## the reaction HCl* → Cl* + H* on Mo/Si-terminated tetragonal MoSi2(110)
RPBE//rev-vdW-DF2 results
remark: the saddle is mainly another motion than the bond's breaking
ETS − EIS, with the adsorbed reactant as initial state: 0.02 eV
transition-state energy relative to the gas-phase reactant: -0.03 eV

## alpha-silicon nitride in P31c, Ta_Si, Wyckoff 6c, CN = 4 (N), d_avg = 1.74 Å, μi = μi(elemental phase)
HSE06 results
remark: a hybrid suits this metal reservoir poorly; not checked against measurements
E_f(q = -4, EF = E_VBM): 23.68 eV

## NiSi(111), Ni/Si-terminated: cyclo[C(CH2CH3)(SiI3)CHCHCHCH]* → cyclo[C(CH2CH3)(SiI2)CHCHCHCH]* + I*
harmonic transition-state theory on rev-vdW-DF2 results
remark: this method missed its lab check on barriers; the barrier may be too low, as DFT didn't follow the whole path
log10(k1/s⁻¹), forward step, T = 200 °C: 7.1
log10(k1/s⁻¹), forward step, T = 300 °C: 8.2
log10(k1/s⁻¹), forward step, T = 400 °C: 9.0
log10 of the backward rate constant in site⁻¹ s⁻¹ at 300 °C and unit coverages: -7.9
log10 of the reaction probability per gas-surface collision at 300 °C: 0.0

## EtOH adsorbed on amorphous Al2O3 with 7.2 OH per nm², coverage 0.90 per nm², intact
r²SCAN+rVV10 results
remark: not checked against measurements; one small patch, and a learned potential made the glass; the surface is metastable, as it has a lower form
E_ads (negative for stable adsorption): -1.16 eV

## fragmentation of adsorbed SiCl3N(CH3)2 into N(CH3)2 and SiCl3 adspecies on Si-terminated Mo5Si3(110)
harmonic transition-state theory on rev-vdW-DF2 results
remark: this method missed its lab check on barriers; only an estimate, as no saddle converged; further bonds break past the saddle
log10(k1/s⁻¹), forward step, T = 200 °C: 5.5
log10(k1/s⁻¹), forward step, T = 300 °C: 6.5
log10(k1/s⁻¹), forward step, T = 400 °C: 7.2
log10 of the backward rate constant in site⁻¹ s⁻¹ at 300 °C and unit coverages: -4.2
log10 of the reaction probability per gas-surface collision at 300 °C: -6.3

## gaseous CHFCl, name: chlorofluoromethyl radical
ωB97M-V//ωB97X-D3(BJ) results
remark: not checked against measurements
vertical ionisation energy (VIE): 9.15 eV
E(neutral) − E(anion) with both at the neutral equilibrium geometry: 0.06 eV
negative-ion vertical detachment energy: 2.36 eV

## clean Si(001)-2×1 with +3.0% in-plane biaxial strain, reaction SiHCl3(g) → SiHCl2* + Cl* (dissociative adsorption; the two halves go to the two atoms of one dimer) at whichever two nearby dimer atoms give the lowest path (bare Si and bare Si), surface supercell of 2.51 nm²
r²SCAN+rVV10 results
remark: not checked against measurements
reactant adsorption energy (negative if bound): -0.39 eV
overall reaction energy, from the separated reactants to the product: -2.49 eV

## the reaction Ru(tmm)(CO)3* → Ru(CH2C(CH)CH2)(CO)3* + H* on Ru(0001) precovered with 10.1 H per nm², 1.59 nm² cell, tmm: trimethylenemethane
harmonic transition-state theory on r²SCAN+rVV10//rev-vdW-DF2 results
remark: the same calculation in rev-vdW-DF2 missed its lab check on clean surfaces' barriers; an adsorbed state may be short-lived; the search may have missed a lower arrangement of the layer; may be too fast, as any rise to the separated fragments isn't counted
log10(k1/s⁻¹), forward step, T = 200 °C: 12.0
log10(k1/s⁻¹), forward step, T = 300 °C: 12.2
log10(k1/s⁻¹), forward step, T = 400 °C: 12.4

## CF4/Ir(211) adsorption system
detailed balance with unit sticking on rev-vdW-DF2 results
remark: this method missed its lab check on binding energies
log10 of the desorption rate constant in s⁻¹ at 200 °C: 13.1
log10 of the desorption rate constant in s⁻¹ at 300 °C: 13.3
log10 of the desorption rate constant in s⁻¹ at 400 °C: 13.3

## cubic diamond (carbon), interstitial sodium (Na_i) diffusion, path: the lowest for long-range travel, charge +1
r2SCAN results
remark: this method missed its lab check
lowest principal value of the migration dipole tensor, P_saddle − ⟨P_ground⟩ with the ground state averaged over its orientations (positive when it dilates the lattice): -28.3 eV
second-largest eigenvalue of the migration dipole tensor P_sad − ⟨Pgs⟩, ground state averaged over its orientations, positive sign for dilation: 18.5 eV
largest principal value of the saddle-point elastic dipole tensor relative to the orientationally averaged ground-state dipole tensor (positive for lattice expansion): 18.5 eV

## gas-phase dissociation StBu⁺ (rearranged) → (CH3)2CS + CH3⁺, parent molecule: tert-butanethiyl radical
ωB97M-V//ωB97X-D3(BJ) results
remark: not checked against measurements
E_diss at 0 K: 4.78 eV

## the reaction CH3C(C)CH2* → CH2C(C)CH2* + H* on Mo/N-terminated β-Mo2N(001)
rev-vdW-DF2 results
remark: this method missed its lab check
ETS − EIS, with the adsorbed reactant as initial state: 0.37 eV

## amorphous InGaZnO4 of low density (4.75 g/cm³), Ga atom (bonded to 4 O; 3.93 Å from the defect) at an O vacancy holding one H (charge +1; as H on metal; the missing O was bonded to 2 In and 1 Zn; nearest metals In at 2.1 Å, Zn at 2.5 Å, In at 2.6 Å, Zn at 2.9 Å and Zn at 3.7 Å)
HSE06 on r²SCAN geometries results
remark: such values missed their lab check; a learned potential made the glass
NQCC C_Q for Ga-71: 18.2 MHz

## reaction Al(CH3)2ClI* + Cu* → Al(CH3)ClI* + Cu(CH3)* on Al-terminated θ-CuAl2(001)
harmonic transition-state theory on RPBE//rev-vdW-DF2 results
remark: the path may rise further; a lower minimum than the products' lies just after the saddle; only an estimate, as no saddle converged
log10 of the backward rate constant in site⁻¹ s⁻¹ at 300 °C and unit coverages: 5.2

## amorphous InGaZnO_x (In/Ga/Zn molar ratio 5/1/6), O atom (bonded to 1 In and 3 Zn at 1.92 to 2.12 Å), non-defective cell, melt-quench realization 3
r²SCAN with semicore states results
remark: such values missed their lab check; a learned potential made the glass
nuclear quadrupole coupling constant C_Q of ¹⁷O: -2.48 MHz

## an isolated pair of neutral Be and K atoms, lowest electronic state found, positive if the K end is positive
scalar-relativistic r²SCAN results
μ(R = 1.3 Å): 5.50 D
μ(R = 1.4 Å): 5.86 D
μ(R = 1.5 Å): 6.11 D
μ(R = 1.6 Å): 6.28 D
μ(R = 1.8 Å): 6.85 D
μ(R = 2 Å): 6.91 D

## the reaction HMe-amd* → Me-amd* + H* on Ni-terminated δ-Ni2Si(100) (axes b < a < c), HMe-amd: N,N'-dimethylacetamidine, Me-amd: N,N'-dimethylacetamidinate
harmonic transition-state theory on r²SCAN+rVV10//rev-vdW-DF2 results
remark: the same calculation in rev-vdW-DF2 missed its lab check on barriers
log10(k1/s⁻¹), forward step, T = 200 °C: 5.4
log10(k1/s⁻¹), forward step, T = 300 °C: 6.8
log10(k1/s⁻¹), forward step, T = 400 °C: 7.8
log10 of the backward rate constant in site⁻¹ s⁻¹ at 300 °C and unit coverages: 5.7
log10 of the reaction probability per gas-surface collision at 300 °C: 0.0

## monoclinic HfO2 with a (-311) twin boundary
r2SCAN results
remark: from thin grains and few k-points, so it can be tenths of an eV off; the two grains' band edges are offset, which narrows the gap
computed E_gap: 4.17 eV

## one Pd atom on free-standing pristine monolayer h-BN, at 6% biaxial tension, at the transition state for passing through
r²SCAN+rVV10 results
normal distance to the central plane of the 2D layer: 0.02 Å
Pd Bader charge: 0.08 e
atomic moment of palladium by Hirshfeld analysis: 0.00 Bohr magnetons
net spin moment: 0 Bohr magnetons
closest Pd–B distance: 1.98 Å
closest Pd–N distance: 2.05 Å

## Al3Ni in Pnma, Al_i
r²SCAN + transition-state theory with r²SCAN vibrations results
remark: this method missed its lab check on diffusion in compounds; its lowest form is Al on Ni's site plus Ni interstitial
log10 Dd ∥ c (defect diffusivity in cm²/s, T = 300 °C): -7.3

## amorphous SiO2 surface with an OH density of 4.1 nm⁻², full inhibitor layer of CF3C2H4SH (bound by CF3C2H4SH + OH* → C3H4SF3* + H2O), 1.45 nm² periodic slab, molecular surface concentration 3.4 nm⁻²
ωB97M-V//r²SCAN+rVV10 results
remark: r2SCAN+rVV10 missed its lab check on layers' densities and losses; one patch of a glass that a learned potential made; the full layer is unfavourable at 200 °C and 100 Pa; the slab has a lower form; this layer may not form
mean ΔEr per molecule: 0.38 eV
re-adsorption reaction energy of the least strongly bound molecule: 0.40 eV

## gas-phase reaction Zn(iPr-amd)(C2H5) → Zn(iPr-amd) + C2H5, iPr-amd: N,N'-diisopropylacetamidinate
ωB97M(2)//PBE0-D3(BJ) results
remark: not checked against measurements
molar enthalpy of reaction at 298 K: 289.4 kJ/mol

## SiCl2I2 adsorbate on a Si/Ti-terminated (131) slab of C54-type TiSi2 (bulk axes a < b < c)
detailed balance with unit sticking on r²SCAN+rVV10//rev-vdW-DF2 results
remark: the same calculation in rev-vdW-DF2 missed its lab check on binding energies; an adsorbate has partly split; some starts fell apart, so it may be short-lived
log10 of the desorption rate constant in s⁻¹ at 200 °C: -9.4
log10 of the desorption rate constant in s⁻¹ at 300 °C: -4.9
log10 of the desorption rate constant in s⁻¹ at 400 °C: -1.7

## 4H-silicon carbide in P63mc, Fe_Si, 4H polytype, charge -2, spin 2, on the hexagonal site of Si, about Cs symmetry, nucleus: Fe with 4 C at 2.04 to 2.05 Å, part of the defect and with the most spin
r²SCAN on HSE06 geometries results
remark: transition-metal guests' couplings missed their lab check; sensitive to the k-mesh; the orbital term is left out, and may be large
A_iso(⁵⁷Fe): -5.92 MHz
⁵⁷Fe dipolar hyperfine parameter A_dip (A∥ = A_iso + 2A_dip): 4.54 MHz

## reaction SnHBr3⁺(g) → SnHBr2⁺(g) + Br(g)
ωB97M-V//ωB97X-D3(BJ) results
remark: not checked against measurements
E_diss at 0 K: 0.93 eV

## Co2Si2Zr in I4/mmm
RPBE + Boltzmann transport results
remark: the same calculation in r2SCAN missed its lab check
electron-phonon resistivity at 673 K along [100]: 49.9 uOhm cm
phonon-limited electrical resistivity along c at 673 K: 20.6 uOhm cm
average electrical resistivity over crystal directions at 673 K, phonon scattering only: 33.8 uOhm cm

## Al substituting for Sc at the asymmetric 35.4° grain boundary (1 -4 1)/(-11 -4 5) (Σ27) in L12 Al3Sc, lowest-energy candidate structure, antisites per unit area: 0.94 nm⁻²
r²SCAN + Landauer transport results
remark: this method missed its lab check on pure metals' clean boundaries
ASR (area-specific resistance): 1.64 fΩ m²
average electron reflection coefficient, incident from the (1 -4 1) grain: 48.9 %
average electron reflection coefficient, incident from the (-11 -4 5) grain: 47.7 %
Landauer conductance divided by cross-sectional area: 0.2950 ×10¹⁵ S/m²

## Y-doped layered hexagonal GaN (50% of cation sites, layers held flat), cell and ions relaxed to zero stress, single Ga24Y24N48 SQS cell
r²SCAN+rVV10 results
effective coordination number of Ga: 3.5
mean bond length around Ga: 1.990 Å
effective coordination number of Y: 4.6
mean bond length around Y: 2.289 Å
effective coordination number of N: 3.6
mean bond length around N: 2.103 Å

## C2/m β-Ga2O3 with 2.5% Al substitution on the Ga sublattice (9.5×10²⁰ dopants/cm³), periodically repeated neutral dopants, site with 6 O neighbors and point symmetry m, r2SCAN lattice constants of the pristine host, no SOC
TASK on r²SCAN geometries results
remark: the same calculation in HSE06 missed its lab check; another form is close in energy, and other methods may prefer it
computed Eg(doped) − Eg(undoped), taken between host-like band edges: 0.017 eV

## rutile-phase TiO2 containing 1 Al and 1 P in place of Ti atoms per 16 formula units, lowest-energy configuration found, relaxed to zero stress, space group P1, parent rutile axes with a ≤ b
r²SCAN+rVV10 results
remark: not checked against measurements; the rutile cell can't hold a distortion that may lower it
a-axis lattice constant: 4.604 Å
lattice constant b: 4.624 Å
lattice constant c: 2.930 Å
volume per f.u.: 31.18 Å^3
largest departure of a unit-cell angle from 90°: 0.7 degrees

## Ru atom inserted into amorphous W39Si23N38, inserted into the largest voids, then relaxed, average over sites
RPBE on r²SCAN geometries results
remark: the same calculation in r2SCAN missed its lab check; a learned potential made the glass; the electronic state varies in some hops; the glass settled further at some sites; single hops understate the barrier to diffusion
activation energy of the lowest-barrier elementary jump: 1.75 eV
solution energy at the transition state of the lowest-barrier hop (bulk Ru reference): 2.20 eV

## amorphous InGaZnO_x (In/Ga/Zn molar ratio 2/1/1), O atom (bonded to 3 In at 2.04 to 2.17 Å), non-defective cell, melt-quench realization 7
r2SCAN results
remark: such values missed their lab check; a learned potential made the glass; the sign means little, as η is near 1
nuclear quadrupole coupling constant C_Q of ¹⁷O: -4.88 MHz
asymmetry parameter η of the electric field gradient tensor: 0.95